harmonic transition-state theory on optB88-vdW//rev-vdW-DF2 gives WO2Cl2(ads) → WOCl2(ads) + O(ads) on WSi2(112) (tetragonal, Si termination, Cl precoverage 8.0 nm⁻²) (surface cell area 1.24 nm²) (remark: the same calculation in rev-vdW-DF2 missed its lab check on clean surfaces' barriers; the layer has a lower arrangement that the search missed; the surface itself rearranges; the layer rearranges into a higher form than its reference, and a lower one may exist; may include a further rebuilding of the surface; may be too fast, as any rise to the separated fragments isn't counted) a log10 of the probability of reaction per impinging gas molecule at 300 °C, provided the layer does not block it of -8.1.
r2SCAN gives the 12 non-hydroxyl O atoms (those within 4 Å of the defect) at interstitial H (charge +1; as a hydroxyl; nearest metals In at 2.7 Å, Zn at 2.7 Å, Zn at 2.8 Å, In at 2.8 Å and In at 2.9 Å) in amorphous oxide with a metal composition of In:Ga:Zn = 4:1:1 (remark: not checked against measurements; a learned potential made the glass; without the cell's charged background, about 0.2 eV higher per unit of positive charge) an initial-state ⟨EB(defect) − EB(no defect)⟩ for the O 1s level of the same atoms of 0.15 eV.
transition-state theory on r2SCAN+rVV10 gives the reaction Ge-O + HBr → Ge-Br + H-O of one molecule with one Ge-O bond in GeO2 in the amorphous state (attack on Ge bonded to 4 O, cleaving one typical 1.75 Å bond to O that bridges 2 Ge at 135°) (remark: not checked against measurements; a learned potential made the glass; other bonds change too; the highest of 2 saddles; rough, as the saddle's unstable mode wasn't resolved; the attacked bond doesn't fully break; no tunnelling or back reaction) a pre-exponential factor including the ZPE term at 25 °C (log10 of the value in s⁻¹) of 9.3, a base-10 logarithm of the unimolecular rate constant in s⁻¹ for reaction of the pre-reactive complex at 400 °C of 2.6, a decadic logarithm of the rate in s⁻¹, normalised per bond, with the dissolved molecules in equilibrium with 1 bar of gas at 400 °C of -0.6, a pre-exponential factor including the ZPE term at 400 °C (log10 of the value in s⁻¹) of 10.1, a base-10 logarithm of the unimolecular rate constant in s⁻¹ for reaction of the pre-reactive complex at 900 °C of 6.0 and a decadic logarithm of the rate in s⁻¹, normalised per bond, with the dissolved molecules in equilibrium with 1 bar of gas at 900 °C of 1.7.
RPBE//rev-vdW-DF2 predicts that Zr(CH3NCH2)(N(CH3)2)3 adsorbed on Al-terminated D023-ZrAl3(110) (remark: the same calculation in rev-vdW-DF2 missed its lab check) has a reaction energy to form it from solid zirconium and gaseous CH4, NH3 and H2 of 7.48 eV.